Calculated properties

EAM (force field) predicts that WCo3Ni4 in I4/mmm has a C44 of 120.0 GPa, a Poisson's ratio from the Hill-averaged bulk and shear moduli of 0.385, a polycrystalline longitudinal sound velocity of 4.871 km/s, a transverse acoustic velocity vT in polycrystalline form of 2.109 km/s and an elastic Debye temperature θD of 314.6 K. PET-OMat-S (machine-learned potential) predicts that tetragonal Ca2PtNi3P4 in P-4m2, no. 115 has a C44 of 62.56 GPa, a Poisson's ratio from the Hill-averaged bulk and shear moduli of 0.335, a polycrystalline longitudinal sound velocity of 5.404 km/s, a transverse acoustic velocity vT in polycrystalline form of 2.691 km/s and an elastic Debye temperature θD of 363.0 K. MACE-MPA-0 (machine-learned potential) gives CaGd2Zn6 in P6/mmm a C44 of 28.03 GPa, a Poisson's ratio from the Hill-averaged bulk and shear moduli of 0.257, a polycrystalline longitudinal sound velocity of 3.751 km/s, a transverse acoustic velocity vT in polycrystalline form of 2.145 km/s and an elastic Debye temperature θD of 256.1 K. SevenNet-0 (machine-learned potential) gives tetragonal Rh3Ag2Cu2 in I4mm, no. 107 a C44 of 58.57 GPa, a Poisson's ratio from the Hill-averaged bulk and shear moduli of 0.367, a polycrystalline longitudinal sound velocity of 4.297 km/s, a transverse acoustic velocity vT in polycrystalline form of 1.972 km/s and an elastic Debye temperature θD of 271.1 K. EAM (force field) gives tetragonal Pt5Cu3 in P4/mmm, no. 123 a C44 of 91.07 GPa, a Poisson's ratio from the Hill-averaged bulk and shear moduli of 0.368, a polycrystalline longitudinal sound velocity of 4.058 km/s, a transverse acoustic velocity vT in polycrystalline form of 1.853 km/s and an elastic Debye temperature θD of 261.9 K. PET-OMat-S (machine-learned potential) predicts that rhombohedral Cr3Te4 in R-3, no. 148 (with the lattice vectors of Mo3Te4) has a C44 of 19.59 GPa, a Poisson's ratio from the Hill-averaged bulk and shear moduli of 0.165, a polycrystalline longitudinal sound velocity of 2.428 km/s, a transverse acoustic velocity vT in polycrystalline form of 1.538 km/s and an elastic Debye temperature θD of 169.8 K. SevenNet-0 (machine-learned potential) gives CdCr2GeO6 in R3 a C44 of 65.48 GPa, a Poisson's ratio from the Hill-averaged bulk and shear moduli of 0.331, a polycrystalline longitudinal sound velocity of 6.678 km/s, a transverse acoustic velocity vT in polycrystalline form of 3.358 km/s and an elastic Debye temperature θD of 505.8 K. PET-OMat-S (machine-learned potential) gives tetragonal FeCo2Ni in P4/mmm, no. 123 (with the lattice vectors of WCo2Ni) a C44 of 111.1 GPa, a Poisson's ratio from the Hill-averaged bulk and shear moduli of 0.326, a polycrystalline longitudinal sound velocity of 5.332 km/s, a transverse acoustic velocity vT in polycrystalline form of 2.707 km/s and an elastic Debye temperature θD of 397.9 K. HSE06 predicts that cubic MnRhCoGe in F-43m, no. 216 has a C44 of 104.2 GPa, a largest on-site spin moment of 3.956 μ_B, a Poisson's ratio from the Hill-averaged bulk and shear moduli of 0.295, a polycrystalline longitudinal sound velocity of 5.364 km/s, a transverse acoustic velocity vT in polycrystalline form of 2.894 km/s and an elastic Debye temperature θD of 407.6 K. MACE-MPA-0 (machine-learned potential) gives KScS2 in P63/mmc a C44 of 25.35 GPa, a Poisson's ratio from the Hill-averaged bulk and shear moduli of 0.250, a polycrystalline longitudinal sound velocity of 5.724 km/s, a transverse acoustic velocity vT in polycrystalline form of 3.306 km/s and an elastic Debye temperature θD of 382.1 K. SevenNet-l3i5 (machine-learned potential) gives tetragonal Sc5OsPd4 in P4/mmm, no. 123 a C44 of 30.92 GPa, a Poisson's ratio from the Hill-averaged bulk and shear moduli of 0.406, a polycrystalline longitudinal sound velocity of 4.556 km/s, a transverse acoustic velocity vT in polycrystalline form of 1.809 km/s and an elastic Debye temperature θD of 233.2 K. MACE-MPA-0 (machine-learned potential) gives Y6NbO12 in R-3 a C44 of 61.10 GPa, a Poisson's ratio from the Hill-averaged bulk and shear moduli of 0.306, a polycrystalline longitudinal sound velocity of 6.664 km/s, a transverse acoustic velocity vT in polycrystalline form of 3.523 km/s and an elastic Debye temperature θD of 486.5 K.